Q: What does r²SCAN give for hexagonal zinc germanium nitride in P-6m2 (constrained to the ZnSiN2 lattice)?
A: The density of electronic states g(E) within roughly 0.2 eV on either side of the Fermi level is 0.263 states/eV per atom and the average electron speed at the Fermi level is 4.404 10⁵ m/s.

Q: What does r²SCAN+D3(BJ) give for trigonal ZrTaSnSe6 in P3m1 (ε_[11-20] = +1%, uniaxial)?
A: The density of electronic states g(E) within roughly 0.2 eV on either side of the Fermi level is 0.293 states/eV per atom, the E_strain is 0.833 meV/atom and the stress along the uniaxial loading direction (positive for tension) is 1.095 GPa.

Task: estimate the r²SCAN+rVV10 result for rhombohedral ordered InTe0.5Se0.5 in R3m.
Answer: V/N 32.7 Å³ per atom

Task: estimate the GGA-PBEsol result for a two-dimensional crystal of stannous sulfate.
Answer: lattice constant a 5.398 Å, b-axis length 7.627 Å, mean nearest-neighbour distance 1.600 Å and thickness between the outermost atoms 4.835 Å